DFT results

- Mg2ZrO4 (C2/m): PBEsol S-wave velocity of the polycrystalline material 3.976 km s⁻¹, elastic-constant Debye temperature TD 565.1 K
- Ti2Ni3Pd3 (C222): PET-OMat-S (machine-learned potential) S-wave velocity of the polycrystalline material 2.901 km s⁻¹, elastic-constant Debye temperature TD 405.7 K
- CuAg3Ge2S4Te2 (P1): PBEsol S-wave velocity of the polycrystalline material 1.843 km s⁻¹, elastic-constant Debye temperature TD 216.5 K
- TiFe3CoAu (R3m): EAM (force field) S-wave velocity of the polycrystalline material 2.743 km s⁻¹, elastic-constant Debye temperature TD 387.0 K
- Ba3CaIr2Ag2N2 (Fmmm): MACE-MPA-0 (machine-learned potential) S-wave velocity of the polycrystalline material 1.772 km s⁻¹, elastic-constant Debye temperature TD 200.8 K
- FrCsBr2Cl2 (P-1): r2SCAN S-wave velocity of the polycrystalline material 1.114 km s⁻¹, elastic-constant Debye temperature TD 105.5 K
- BaSr5Ga6 (Cm): PET-OMAD-S (machine-learned potential) S-wave velocity of the polycrystalline material 2.552 km s⁻¹, elastic-constant Debye temperature TD 256.5 K
- ZnCd3SSeTe2 (Cm): Stillinger-Weber (force field) S-wave velocity of the polycrystalline material 2.174 km s⁻¹, elastic-constant Debye temperature TD 236.2 K
- CuHg2AlSe2S2 (Fmm2): PET-OMAD-S (machine-learned potential) S-wave velocity of the polycrystalline material 1.769 km s⁻¹, elastic-constant Debye temperature TD 208.3 K
- Be2AsN3 (Cmc21): PBEsol S-wave velocity of the polycrystalline material 5.950 km s⁻¹, elastic-constant Debye temperature TD 953.0 K
- Zn3Se2Te (Imm2): PBEsol S-wave velocity of the polycrystalline material 2.213 km s⁻¹, elastic-constant Debye temperature TD 254.7 K
- CoPt5Cu6 (P-62m): r2SCAN (remark: doubtful) S-wave velocity of the polycrystalline material 2.152 km s⁻¹, elastic-constant Debye temperature TD 303.8 K
- LaScPt2 (Amm2): HSE06 S-wave velocity of the polycrystalline material 1.728 km s⁻¹, elastic-constant Debye temperature TD 206.6 K
- Mg2CdZnSeS3 (Cm): PBEsol S-wave velocity of the polycrystalline material 2.346 km s⁻¹, elastic-constant Debye temperature TD 276.3 K, directionally averaged hole effective mass (harmonic mean) 0.448 m_0
- AlNb2Mo2W (Cm): PET-MAD-S 1.6 (machine-learned potential) S-wave velocity of the polycrystalline material 2.573 km s⁻¹, elastic-constant Debye temperature TD 339.1 K
- LiPbBr3 (P21/m): PBEsol S-wave velocity of the polycrystalline material 0.926 km s⁻¹, elastic-constant Debye temperature TD 97.49 K
- CaSbO2Cl (P21/m): PBEsol S-wave velocity of the polycrystalline material 2.330 km s⁻¹, elastic-constant Debye temperature TD 292.2 K
- CsRbK2Au2Bi2 (Pm): PBEsol S-wave velocity of the polycrystalline material 0.949 km s⁻¹, elastic-constant Debye temperature TD 94.52 K
- InGa5P4As2 (P3m1): HSE06 S-wave velocity of the polycrystalline material 3.236 km s⁻¹, elastic-constant Debye temperature TD 381.0 K
- Pt2Rh3Au4 (Fmm2): PET-OMat-S (machine-learned potential) S-wave velocity of the polycrystalline material 1.674 km s⁻¹, elastic-constant Debye temperature TD 222.8 K
- In4AlP5 (I-4m2): PBEsol S-wave velocity of the polycrystalline material 2.812 km s⁻¹, elastic-constant Debye temperature TD 322.4 K
- Ta2WCN2 (Cm): PBEsol S-wave velocity of the polycrystalline material 4.128 km s⁻¹, elastic-constant Debye temperature TD 619.6 K
- Sr4Te2Br3Cl (Cm): PET-OMat-S+D3(BJ) (machine-learned potential) S-wave velocity of the polycrystalline material 1.659 km s⁻¹, elastic-constant Debye temperature TD 170.7 K
- Cu2HgSnSe2Te2 (Fmm2): PBEsol S-wave velocity of the polycrystalline material 1.715 km s⁻¹, elastic-constant Debye temperature TD 191.7 K